ordered VS₁.₅Se₀.₅, 2D form, under an in-plane biaxial strain of +1%
functional: HSEsol
remark: doubtful: the run may have ended in a false, metastable or unconverged electronic or spin state
largest local magnetic moment (spin contribution): 1.223 μ_B

HfVO₄ (Cm)
functional: GGA-PBEsol
remark: doubtful
largest local magnetic moment (spin contribution): 0.990 μ_B

EuCdGeSe₄ (Ama2)
functional: PBE+U
largest local magnetic moment (spin contribution): 6.740 μ_B

YTiAl₂O₆ (I-42m)
functional: mBJ
largest local magnetic moment (spin contribution): 0.905 μ_B

CoNb₂O₆ (P4₂/mnm)
functional: LDA
largest local magnetic moment (spin contribution): 2.471 μ_B

In2Fe3AlO9 (Cmcm)
functional: r²SCAN
largest local magnetic moment (spin contribution): 4.020 μ_B

CsFeSnO4 (Imm2)
functional: r²SCAN
largest local magnetic moment (spin contribution): 3.960 μ_B

ZrTi₂NbO₈ (P-1)
functional: LDA (VWN)
largest local magnetic moment (spin contribution): 0.000 μ_B